1. OH-terminated α-cristobalite SiO2(101) with 4.9 OH nm⁻² as single silanols, reaction O-Zr(C5H5)(NMe2)2* + H2 → O-ZrH(C5H5)(NMe2)* + HNMe2 (co-reactant's ligand exchange; following O-H* + ZrCp(NMe2)3 → O-Zr(C5H5)(NMe2)2* + HNMe2; the grafted Zr is bonded to one O of the surface), simulation cell of area 1.63 nm²: RPBE//r2SCAN+rVV10 (remark: not checked against measurements; includes a rearrangement after desorption; other bonds change too) desorption energy of the gaseous product -1.03 eV